DFT results

## BiS3Sb (#160)
r²SCAN results
ion-clamped dielectric constant: 12.18
min ω_opt(Γ): 41 cm^-1
wavenumber of the highest vibrational mode at the Brillouin zone center with TO–LO splitting: 275 cm^-1
average polar-mode frequency ⟨ω⟩: 63 cm^-1

## CeIr (Cmcm)
r²SCAN results
net spin moment: 0.00 μB per atom

## C2N2Tl (#88)
r²SCAN results
calculated density: 4.02 g cm⁻³
energy above the lowest-energy combination of other phases: 574 meV per atom
atomisation energy per atom: 4.81 eV atom⁻¹

## S2SeZr (#6)
r2SCAN+rVV10 results
E_form: -1.38 eV atom⁻¹

## NaAlS2 (R-3m)
r²SCAN results
largest principal effective mass of holes: 12.9 m_e
separation ΔE between the top valence band and the next lower band at the hole band edge: 0.49 eV
smallest direct gap between the first and second conduction bands near the band edge: 1.88 eV
smallest separation ΔE_min to the next band for near-edge hole states: 0.00 eV
splitting between the spin-up and spin-down conduction band minima: 0.00 eV
magnitude of the exchange splitting of the valence band edge: 0.00 eV

## NaLiV2O6 (sodium lithium vanadium oxide) (#15)
r²SCAN results
calculated density: 2.84 g cm⁻³
energy above the lowest-energy combination of other phases: -6 meV per atom
atomisation energy per atom: 5.43 eV atom⁻¹

## KSnP (potassium tin phosphide) (#156)
r²SCAN results
E_form: -0.45 eV atom⁻¹

## Tl2IBr (P63/mmc)
r2SCAN+rVV10 results
net spin moment: 0.00 μB per atom

## V6TcSi (vanadium technetium silicide) (#200)
linear response in PBEsol results
EPC constant λ: 0.46

## Ta-Ni compound TaNi3 (#11)
r²SCAN results
calculated VBM–CBM gap: 0.00 eV

## KReP2 (potassium rhenium phosphide) (#194)
r2SCAN+rVV10 with independent particles and G0W0's gap results
ion-clamped dielectric constant within the independent-particle approximation (IPA): 12.33
polarization anisotropy of the absorption onset: 1.25 eV
maximum theoretical power conversion efficiency (PCE) of a solar absorber layer 500 nm thick: 29.8 %
absorption coefficient at 1064 nm: 0.00 per μm

## strontium disulfide (#127)
r²SCAN results
net spin moment: 0.00 μB per atom

## F4O2PbU (#164)
HSE06 results
calculated lowest direct bandgap: 1.85 eV

## Ag3BrSe (#11)
r2SCAN+rVV10 results
E_form: -0.22 eV atom⁻¹

## Y-Mg-Pd compound Y2MgPd2 (#127)
PBE results
E_form: -0.78 eV atom⁻¹

## BrDyO (#129)
r²SCAN results
ion-clamped dielectric constant: 3.93